Computed values

Compound & Case & Theory & Remark & Result \\
\hline
low-density amorphous InGaZnO4 (mass density 5.53 g/cm³) containing an H_i defect & model 7 (168 atoms/cell), Fermi level at E_C, reservoir ½H2 & DD-PBE0 & a learned potential made the glass; not checked against measurements; includes a lasting rearrangement of the glass & formation energy at the most stable site (charge -1, as a hydroxyl beside two trapped electrons) -0.91 eV \\
oxygen vacancy in amorphous Ga–Zn–O (Ga:Zn = 1:1) & model 4 (162 atoms/cell), Fermi level at E_C, reservoir ½O2 & HSE06 (relaxed in HSE06) & a learned potential made the glass; not checked against measurements; corrected for the glass's own relaxation & formation energy at the most stable site (charge +2) 3.05 eV; formation energy at the most stable site (charge 0) 2.80 eV \\
hydrogen interstitial defect in amorphous In-Ga-Zn oxide of metal composition In:Ga:Zn = 3:2:1 & model 7 (174 atoms/cell), Fermi level at E_C, reservoir ½H2 & DFT (r2SCAN) & a learned potential made the glass; not checked against measurements & formation energy at the most stable site (charge +1) -1.40 eV; formation energy at the most stable site (charge -1, counting only the hydride at -1) 1.16 eV; formation energy at the most stable site (charge -1, as a hydroxyl beside two trapped electrons) 0.36 eV \\